DFT results

According to r2SCAN+rVV10, trigonal TlCaAcCl6 (thallium calcium actinium chloride) (P-31c, No. 163) has an electrons per atom (filled shells, Tl 6s) of 2.0, a band centre from the valence band top (filled shells, Tl 6s) of -2.70 eV, an electrons per atom (filled shells, Tl 6p) of 0.7, an electrons per atom (filled shells, Ac 6d) of 1.5, an electrons per atom (filled shells, Ac 5f) of 0.4 and a band centre from the valence band top (filled shells, Ac 5f) of -1.64 eV. At the r²SCAN level, tetragonal Y3PdAu2 intermetallic (P4/mmm, No. 123) shows an electrons per atom (filled shells, Y 4d) of 2.1, a band centre from the Fermi level (filled shells, Y 4d) of -2.51 eV, an electrons per atom (filled shells, Pd 4d) of 9.3, a band centre from the Fermi level (filled shells, Pd 4d) of -3.28 eV, an electrons per atom (filled shells, Au 5d) of 9.6 and a band centre from the Fermi level (filled shells, Au 5d) of -5.10 eV. According to r2SCAN+U, cubic Y2Mn2O7 (yttrium manganese oxide) (Fd-3m, No. 227) has an electrons per atom (filled shells, Y 4d) of 1.1, a band centre from the valence band top (filled shells, Y 4d) of -2.88 eV, an electrons per atom (filled shells, Mn 3d) of 4.7, a band centre from the valence band top (filled shells, Mn 3d) of -3.59 eV, an electrons per atom (filled shells, O 2p) of 4.9 and a band centre from the valence band top (filled shells, O 2p) of -2.32 eV. According to r²SCAN, monoclinic AgCuSe3 (silver copper selenide) (C2/c, No. 15) has an electrons per atom (filled shells, Ag 4d) of 9.8, a band centre from the Fermi level (filled shells, Ag 4d) of -4.01 eV, an electrons per atom (filled shells, Cu 3d) of 9.7, a band centre from the Fermi level (filled shells, Cu 3d) of -2.57 eV, an electrons per atom (filled shells, Se 4p) of 4.4 and a band centre from the Fermi level (filled shells, Se 4p) of -3.53 eV. According to r²SCAN, triclinic TbCuW2O8 (terbium copper tungsten oxide) (P-1, No. 2) has an electrons per atom (filled shells, O 2p) of 4.8 and a band centre from the valence band top (filled shells, O 2p) of -4.58 eV. According to r²SCAN, tetragonal Ca2Pd2Au5In intermetallic (P4/mbm, No. 127) has an electrons per atom (filled shells, In 5p) of 2.6 and a band centre from the Fermi level (filled shells, In 5p) of -3.22 eV. According to r²SCAN, MnNiAs2 (Pmn21) has an electrons per atom (filled shells, As 4p) of 3.8 and a band centre from the Fermi level (filled shells, As 4p) of -4.01 eV. According to r²SCAN, orthorhombic Y2IrGe6 (yttrium iridium germanide) (Cmce, No. 64) has an electrons per atom (filled shells, Y 4d) of 2.1, a band centre from the Fermi level (filled shells, Y 4d) of -2.90 eV, an electrons per atom (filled shells, Ir 5d) of 8.1, a band centre from the Fermi level (filled shells, Ir 5d) of -3.23 eV, an electrons per atom (filled shells, Ge 4s) of 1.4 and a band centre from the Fermi level (filled shells, Ge 4s) of -8.87 eV. At the r²SCAN level, SrRh6SiSb3 (P-6m2) shows an electrons per atom (filled shells, Sb 5p) of 3.4 and a band centre from the Fermi level (filled shells, Sb 5p) of -4.31 eV. At the r²SCAN level, tetragonal Ta3W2Ir intermetallic (P4/mmm, No. 123) shows an electrons per atom (filled shells, Ta 5d) of 3.9, a band centre from the Fermi level (filled shells, Ta 5d) of -2.88 eV, an electrons per atom (filled shells, W 5d) of 5.1, a band centre from the Fermi level (filled shells, W 5d) of -2.38 eV, an electrons per atom (filled shells, Ir 5d) of 7.9 and a band centre from the Fermi level (filled shells, Ir 5d) of -3.90 eV. At the r2SCAN+rVV10 level, Sc3BiSb2 (Immm) shows an electrons per atom (filled shells, Sc 3d) of 1.8, a band centre from the Fermi level (filled shells, Sc 3d) of -2.18 eV, an electrons per atom (filled shells, Bi 6s) of 1.7, a band centre from the Fermi level (filled shells, Bi 6s) of -11.06 eV, an electrons per atom (filled shells, Bi 6p) of 4.0 and a band centre from the Fermi level (filled shells, Bi 6p) of -2.44 eV. According to r²SCAN, orthorhombic NbVCoPt intermetallic (Pmmm, No. 47) has an electrons per atom (filled shells, Nb 4d) of 4.4, a band centre from the Fermi level (filled shells, Nb 4d) of -2.73 eV, an electrons per atom (filled shells, V 3d) of 3.9, a band centre from the Fermi level (filled shells, V 3d) of -1.84 eV, an electrons per atom (filled shells, Co 3d) of 7.8 and a band centre from the Fermi level (filled shells, Co 3d) of -2.12 eV. At the r²SCAN level, Pt6AlSn (P4/mmm) shows an electrons per atom (filled shells, Sn 5p) of 2.5 and a band centre from the Fermi level (filled shells, Sn 5p) of -5.26 eV. According to r²SCAN, tetragonal RuRh4Pt5 intermetallic (P4/mmm, No. 123) has an electrons per atom (filled shells, Ru 4d) of 7.2, a band centre from the Fermi level (filled shells, Ru 4d) of -3.06 eV, an electrons per atom (filled shells, Rh 4d) of 8.2, a band centre from the Fermi level (filled shells, Rh 4d) of -2.77 eV, an electrons per atom (filled shells, Pt 5d) of 8.8 and a band centre from the Fermi level (filled shells, Pt 5d) of -3.96 eV. At the r²SCAN level, orthorhombic Er2Co2Al intermetallic (Immm, No. 71) shows an electrons per atom (filled shells, Er 5d) of 2.2, a band centre from the Fermi level (filled shells, Er 5d) of -2.19 eV, an electrons per atom (filled shells, Co 3d) of 7.9, a band centre from the Fermi level (filled shells, Co 3d) of -1.91 eV, an electrons per atom (filled shells, Al 3p) of 2.4 and a band centre from the Fermi level (filled shells, Al 3p) of -2.63 eV. According to r2SCAN+rVV10, monoclinic RbSnICl2 (P21/m, No. 11) has an electrons per atom (filled shells, Rb 4p) of 6.0, a band centre from the valence band top (filled shells, Rb 4p) of -10.02 eV, an electrons per atom (filled shells, Sn 5s) of 1.8, a band centre from the valence band top (filled shells, Sn 5s) of -5.14 eV, an electrons per atom (filled shells, Sn 5p) of 1.7 and an electrons per atom (filled shells, I 5p) of 5.4.